Computed values

1. Nb4SiC2 (space group Cmcm), (130) surface: the study of adsorption in HSE06 (starting from r²SCAN's structures) Ead of O using HSE06 -2.099 eV
2. Cd4GeSe6 (space group Cc), (001) surface: r²SCAN+rVV10 surface energy σ 0.47 J/m^2
3. Y3In5S12 (space group P2_1/m): DD-RSH-CAM with spin-orbit coupling calculated E_gap 2.71 eV
4. In6TeO12 (space group R-3): a fit to the RPA's screening (on r²SCAN's bands) screening wave vector 1.42 Å⁻¹